We ran DFT (r2SCAN) on niobium vanadium germanide (Nb5V5Ge6) (space group Amm2) and found that its electrons per atom (filled shells, Ge 4p) is 3.0 and its band centre from the Fermi level (filled shells, Ge 4p) is -3.75 eV. When lanthanum erbium sulfide (LaErS3) (space group Pnma) is calculated with DFT (r2SCAN) (remark: 4f levels left out), the energy above hull is 0.0 meV/atom and the density is 5.65 g/cm³. We ran r2SCAN+U on plutonium fluoride (Pu2F5) (space group C2/c) and found that its magnetic moment is 0.00 μB/atom. When BaGa2ZrCl8 (space group P2/m) is calculated with r2SCAN+rVV10, the formation energy is -1.86 eV/atom. We ran DFT (r2SCAN) on intermetallic CoNiRh (space group I4mm) and found that its magnetisation is 1.19 T and its spin polarisation at Fermi level is -51 %. We ran hybrid DFT (HSE06) on HoBaIO6 (space group P312) (remark: 4f levels left out) and found that its theoretical band gap is 4.13 eV. When Ca2RhVO6 (space group P21/c) is calculated with r2SCAN shifted to the HSE06 gap, the refractive index at 589 nm (at 47° from a) is 3.74, the refractive index at 589 nm (at 12° from c) is 3.76 and the refractive index at 589 nm (along b) is 3.98. We ran r2SCAN+rVV10 on Fr3Cl2F (space group P-3m1) and found that its electrons per atom (filled shells, Cl 3p) is 5.8, its band centre from the valence band top (filled shells, Cl 3p) is -0.30 eV, its electrons per atom (filled shells, F 2p) is 5.8 and its band centre from the valence band top (filled shells, F 2p) is -0.78 eV. We ran r2SCAN+rVV10 on C18H12CuIN6S2 (space group P-1) and found that its mean Bader basin volume (Cu) is 14.5 Å³, its mean Bader basin volume (C) is 9.7 Å³, its mean Bader basin volume (N) is 15.3 Å³, its mean Bader basin volume (H) is 6.3 Å³, its mean Bader basin volume (S) is 25.8 Å³ and its mean Bader basin volume (I) is 47.4 Å³. When LiMnF4·H2O (space group Pnma) is calculated with r2SCAN+U, the effective density of valence states at 300 K is 1.2e+20 per cm³, the distance to the next valence band of its spin is 0.00 eV and the distance to the valence top of the other spin is 1.40 eV. When intermetallic Cu4AgSn (space group F-43m) is calculated with DFT (r2SCAN), the mean Bader basin volume (Cu) is 12.4 Å³, the mean Bader basin volume (Ag) is 16.8 Å³ and the mean Bader basin volume (Sn) is 18.7 Å³. When intermetallic Ta2NbAu (space group Cmmm) is calculated with DFT (r2SCAN), the nearest neighbours (Au–Au) is 2.82 Å, the nearest neighbours (Nb–Nb) is 2.82 Å and the nearest neighbours (Ta–Ta) is 2.82 Å.